First-principles data

r²SCAN+rVV10 predicts that SnCl2·2H2O (P21/c, No. 14) has an ω_max of 3643 cm^-1, a zone-center wavenumber ν_LO of the highest longitudinal mode of 3643 cm^-1, a mean phonon frequency of 877 cm^-1, an equivalent Debye temperature for the first phonon frequency moment of 1682 K, a largest phonon DOS gap of 1323 cm^-1 and a zero-point energy correction of 163.0 meV per atom.